Simulation summary

IrCl dissociation step (IrCl(a) → Ir(a) + Cl(a)) on Ir(111) with an existing silicon adlayer of 16.5 atoms/nm², 1.03 nm² cell; RPBE//rev-vdW-DF2 (remark: the surface itself rearranges; the layer has a lower arrangement that the search missed; the saddle has no imaginary mode on a rigid slab; counts from the reactant's rearranged layer; the top may be too high, as its layer is in a higher form than the reactant's; the layer is metastable); reverse activation barrier from the separately adsorbed products: 0.97 eV
substrate-free HfO2 film 6 cation layers thick, cut parallel to the (110) plane of the tetragonal P42/nmc crystal, indexed on a 3.6 × 3.6 × 5.2 Å cell, with 2 × (O replaced by NH) on each face per 26 Å² cell; r2SCAN+rVV10 (remark: not checked against measurements; it may have no barrier to the lower form; only metastable); mean surface M–(μ_2-NH) distance: 2.12 Å; mean Bader charge of surface μ_2-NH: -1.19 e; mean cation–O bond length for 4-coordinate O at the surface: 2.21 Å; ⟨q_Bader⟩ of surface O_4c: -1.34 e
gaseous RuOCl, name: chlorooxoruthenium; r2SCAN-D4//ωB97X-D3(BJ) (remark: not checked against measurements; a ground state's spin is unsure; lacks the spin-orbit correction); vertical ionisation energy (VIE): 9.52 eV
the aqueous cleavage of the Si-Si bond of SiF-Si at a corner of a ten-atom cage cut from silicon and capped with H, as on a (111) face (a cluster model of silicon) by OH⁻, 3 further explicit waters, etchant at 1 mol/L, associative path; ωB97M-V/SMD//B3LYP-D4 (remark: this method missed its lab check); electronic energy of the entrance-channel complex relative to the separated-reactant asymptote: -27.2 kJ/mol; relative electronic energy of TS1 (Si–O bond forming, separated reactants = 0): -14.6 kJ/mol; ΔE_elec of the first intermediate (adduct) vs. separated reactants: -93.8 kJ/mol; electronic energy of the second intermediate (bond cleaved, new group on the central atom) relative to the separated reactants: -74.7 kJ/mol; electronic energy of the hydrogen-transfer transition state (TS3) referenced to the infinitely separated reactants: -44.3 kJ/mol; ΔE_elec of the product complex vs. separated reactants: -154.2 kJ/mol
Rh (Fm-3m), freestanding 1.1 nm thick membrane with (111) surface orientation, made, 5 atomic layers, 300 K, current along [1-21]; r²SCAN (remark: not checked against measurements; magnetic here, unlike the bulk, perhaps spuriously; functionals differ widely on its moments); ballistic-limit G/W (chemical potential shift Δμ = -0.2 eV): 25.0 G₀/nm; ballistic-limit G/W (chemical potential shift Δμ = -0.1 eV): 24.3 G₀/nm; ballistic-limit G/W (chemical potential shift Δμ = +0.1 eV): 25.3 G₀/nm; ballistic-limit G/W (chemical potential shift Δμ = +0.2 eV): 24.3 G₀/nm
bare (100) face of TiN, surface Ti atom (bonded to 5 N, and to O of the adsorbate; 0.2 Å above the adsorbate-free surface's top heavy atom) beside the adsorbed product of the step MoO2Cl2 → MoO2Cl* + Cl*, coverage 0.86 per nm²; RPBE ΔSCF on r2SCAN+rVV10 geometries (remark: its lab check passed, but had no case like this; its calibration, in a metal, may not carry over; the product may have lower forms); binding energy of the Ti 2p3/2 photoemission line (zero at the Fermi level, calibrated using one measured line): 455.31 eV
the gas-phase dissociation CoCl2(OMe2)⁻ (in loosely held pieces) → CoCl(OMe2)⁻ (as loosely held pieces) + Cl; ωB97M-V//ωB97X-D3(BJ) (remark: not checked against measurements); ΔE_diss(0 K): 5.32 eV
HfN (Fm-3m), Li diffusion via vacancies, on Hf's site, paired with a vacancy of Hf; r²SCAN (remark: not checked against measurements); solute–vacancy binding enthalpy at 0 K (positive when the pair is bound): -0.04 eV
free pair of neutral gallium and yttrium atoms, lowest electronic state found, relative to the separate atoms; scalar-relativistic r2SCAN (remark: not checked against measurements); E_int at R = 2.2 Å: -0.167 eV; E_int at R = 2.4 Å: -1.185 eV
the gas-phase reaction SiI3OCH(CH3)2 → SiI2OCH(CH3)2 + I; a collision-limit estimate on PBE0-D3(BJ) with Lindemann falloff (remark: not checked against measurements); upper-limit log10 k (k in s⁻¹) at 300 °C with 100 Pa of N2 as bath gas: -8.3
Si (Fd-3m), in compression along [111], other stresses relaxed; r²SCAN; transverse strain perpendicular to the loading direction and to [1-10] at 21% compressive strain: 4.8 %; transverse strain perpendicular to the loading direction and to [1-10] at 22% compressive strain: 5.2 %
gas-phase reaction MoO2Br2 + SiCl(OSiH3)3 → MoO(OSi(OSiH3)3)Br2Cl, second reactant: a molecular model of a chloride; surface modeled: silica; PBE0-D3(BJ)//ωB97X-D3(BJ) (remark: not checked against measurements; the new group bends back onto the metal, which a surface may not allow); ΔH of reaction at 298 K: -44.7 kJ/mol
free pair of neutral argon and arsenic atoms, lowest electronic state found, relative to the separate atoms; scalar-relativistic ωB97M-V (remark: not checked against measurements); E_int at R = 0.5 Å: 1156.2 eV; E_int at R = 0.6 Å: 633.4 eV; E_int at R = 0.7 Å: 378.7 eV; E_int at R = 0.8 Å: 243.5 eV; E_int at R = 0.9 Å: 162.5 eV; E_int at R = 1 Å: 109.6 eV
LaIr5 (P6/mmm), r2SCAN structure; GGA-PBEsol; average Fermi velocity: 4.09 ×10⁵ m/s
the reaction SiH2N(C(CH3)(NCH3))(CH3)* → Me-amd* + SiH2* on Co/Si-terminated CoSi(100), Me-amd: N,N'-dimethylacetamidinate; harmonic transition-state theory on rev-vdW-DF2 (remark: this method missed its lab check on barriers); 200 °C forward rate constant, log10(k/s⁻¹): 11.4; 300 °C forward rate constant, log10(k/s⁻¹): 11.6; 400 °C forward rate constant, log10(k/s⁻¹): 11.8; log10(k_rev/s⁻¹) at 300 °C, per site at unit coverages: 9.5
a-InGaZnO4 model prepared by cooling at 270 K/ps, In atom (bonded to 6 O; 3.06 Å from the defect) at interstitial H (charge -1; as H on metal; nearest metals Zn at 1.6 Å, In at 1.9 Å, Zn at 2.9 Å, In at 3.1 Å and Ga at 3.2 Å); r²SCAN (remark: such values missed their lab check, which had only other elements; a learned potential made the glass; usually not the lowest form at this charge); ¹¹⁵In NQCC (C_Q): -141 MHz; asymmetry parameter η of the electric field gradient tensor: 0.75